Calculated properties

compound & symmetry & case & functional & remark & result \\
\hline
aluminum antimonide & F4̄3m, No. 216 & Sb PKA, 144-atom simulation box at 0 K, one trajectory at recoil energy 14.3 eV, 4 bonded Al neighbours, knock-on along [0.17 -1 0.01] at 48° to the direction towards one of them, Al atom 4.8 Å forward along the recoil axis and 1.8 Å off it & r2SCAN molecular dynamics & - & potential energy over the perfect crystal's (at 7.57 fs) 0.56 eV; potential energy over the perfect crystal's (at 9.98 fs) 0.93 eV; potential energy over the perfect crystal's (at 14.92 fs) 1.79 eV; potential energy over the perfect crystal's (at 22.73 fs) 2.94 eV; potential energy over the perfect crystal's (at 34.12 fs) 4.10 eV; potential energy over the perfect crystal's (at 53.52 fs) 6.58 eV \\
tungsten disulfide & - & W PKA, 2H polytype, coordinated by 6 S, 150-atom supercell, T = 0 K, r2SCAN+rVV10 lattice parameters, recoil direction about 3° from [0001] and 48° from the direction to a bonded neighbor, impact parameter 0.2 Å with the S atom 4.7 Å ahead, single trajectory at a recoil energy of 15.7 eV & RPBE on r2SCAN geometries & not checked against measurements & potential energy over the perfect crystal's (at the trajectory's highest frame) 13.46 eV \\
IGZO & - & O PKA, layered, Ga/Zn ordering, b < a < c, PKA with 1 Ga and 3 In nearest neighbours, 182 atoms at 0 K, fired in the [-0.05 1 0.05] direction, 39° from the closest bond, track passing 0.5 Å from the O atom 3.3 Å ahead, one simulation of a 15.7 eV kick & HSE06 on r2SCAN geometries & not checked against measurements; may be off, as a trajectory didn't conserve energy well; may depend on the k-points and the cell's size & potential energy over the perfect crystal's (at the trajectory's highest frame) 12.01 eV \\
tungsten diselenide & - & Se PKA, 2H polytype, 3 W bonds, 150-atom cell, 0 K, lattice relaxed with r2SCAN+rVV10, recoil direction [-1 0.24 0.76 0.03], 38° from a bond, straight path passing 1.0 Å from the Se atom 3.1 Å ahead, single trajectory, initial kinetic energy 27.1 eV & r2SCAN molecular dynamics & - & potential energy over the perfect crystal's (at 5.48 fs) 1.39 eV; potential energy over the perfect crystal's (at 8.34 fs) 3.39 eV; potential energy over the perfect crystal's (at 12.93 fs) 7.80 eV; potential energy over the perfect crystal's (at 18.13 fs) 11.21 eV; potential energy over the perfect crystal's (at 28.34 fs) 11.56 eV; potential energy over the perfect crystal's (at 42.79 fs) 9.78 eV \\
MoS2 & - & recoiling S atom, 2H polytype, bonded to 3 Mo, 150-atom cell at 0 K, at r2SCAN+rVV10's lattice, kicked along [0.7 0.3 -1 0.48], 31° from pointing at a bonded neighbour, on a line that passes 0.8 Å from the S atom 4.4 Å ahead, one trajectory after a recoil of 51.4 eV & DFT-r2SCAN & not checked against measurements & potential energy over the perfect crystal's (at the trajectory's highest frame) 38.40 eV \\
disilicon dinitride oxide & - & Si PKA, sinoite-type lattice with c < b < a, bonded to 3 N, 1 O, 200-atom cell at 0 K, recoil direction about 3° from [010] and 31° from a bond to a neighbour, its line 0.9 Å off the N atom 1.5 Å ahead, one trajectory, recoil energy 51.4 eV & DFT-r2SCAN & not checked against measurements & potential energy over the perfect crystal's (at the trajectory's highest frame) 39.16 eV \\
boron nitride & - & B PKA, hexagonal BN structure, atom with 3 N neighbours, 192 atoms at 0 K, lattice from r2SCAN+rVV10, recoil direction [0.37 -1 0.63 0.62] (58° from a bond), passing 0.6 Å from the N atom 4.1 Å along the path, one run with a 39.1 eV recoil & DFT-r2SCAN & not checked against measurements & potential energy over the perfect crystal's (at the trajectory's highest frame) 31.19 eV \\
antimony telluride & - & Sb PKA, tetradymite structure, primary knock-on atom coordinated by 6 Te, 140-atom simulation cell at 0 K with the r2SCAN+rVV10 lattice, recoil roughly antiparallel to one bond (about 3° off), 3° from the nearest bond direction, 127° from [0001], straight-line path passing 0.2 Å from the Te atom 3.2 Å ahead, single 22.6 eV recoil event & r2SCAN molecular dynamics & - & potential energy over the perfect crystal's (at 864.93 fs) 7.59 eV \\